Compound, Symmetry, Case, Theory, Remark, Result
KHTe, P1, -, DFT-r2SCAN, doubtful, average volume per atom 29.6 A^3/atom
TaV4W, F-43m, -, DFT-r2SCAN, -, ρ(300 K) 11.4 uOhm cm
Pb2TiS3Se3, P3m1, same cell size and shape as Sn2TiS3Se3, rVV10, without LO-TO splitting, highest Γ-point phonon frequency 279 cm-1
AuCuInGaTe4, I-4, -, PET-OMAD-S (machine-learned potential), -, lowest zone-centre optic mode frequency (negative when imaginary) 29.84 cm-1
CuAg3, Pm-3m, same cell size and shape as PdAg3, PBEsol+SOC, doubtful, average Fermi velocity 9.714 10⁵ m/s
RuNO2F6, Cmmm, under an applied pressure of 6 GPa, HSE06+D3(BJ), -, maximum spin magnetic moment on a single atom 1.859 μB
WRuNi2, I-4m2, -, DFT (LDA), -, enthalpy of formation -0.07 eV atom⁻¹
LaRhSi, P4/nmm, -, DFT-r2SCAN, -, crystal density 6.794 g/cm^3; avg. NN distance rNN 2.653 Å; lattice parameter along the a axis 4.079 Å; c 7.928 Å; average of the 4 shortest interatomic distances from the Rh site 2.427 Å